An O atom (bonded to 2 In and 1 Ga; 2.78 Å from the defect) at an O vacancy with one H 3.2 Å away (charge -1; as H on metal; the missing O was bonded to 3 In and 1 Ga; the metals nearest to the vacant site are Zn at 1.4 Å, In at 1.8 Å, In at 2.3 Å, Ga at 3.0 Å and Ga at 3.5 Å) in amorphous InGaZnO$_4$ with a low mass density of 5.53 g cm⁻³ was studied in LAK on r2SCAN geometries (remark: such values missed their lab check; a learned potential made the glass; metals trap two of the electrons, and in HSE06 such forms are almost never as stable as charge +1; includes a lasting rearrangement of the glass; the sign means little, as η is near 1), where its C_Q(¹⁷O) equals -4.31 MHz. Within r²SCAN, an O atom (bonded to 3 Ga; 3.68 Å from the defect) at interstitial H (charge -1; as a hydroxyl; nearest metals Ga at 2.5 Å, Ga at 2.6 Å, Ga at 2.8 Å, Ga at 3.0 Å and Ga at 3.2 Å) in a-InGaO (In:Ga = 1:5) (remark: such values missed their lab check; a learned potential made the glass; metals trap two of the electrons, and in HSE06 such forms are almost never as stable as charge +1; includes a lasting rearrangement of the glass) is found to have a C_Q(¹⁷O) of 4.76 MHz and an electric field gradient asymmetry parameter of 0.62.